First-principles data

E-phase TiNiSi(100) surface, outermost layer half a plane of Ti, subsurface Ti and, on the other side, outermost layer half a plane of Ti, subsurface Ni
functional: r²SCAN
mean specific surface energy: 2.80 J/m²
mean tensile surface stress averaged over in-plane directions: 0.2 N/m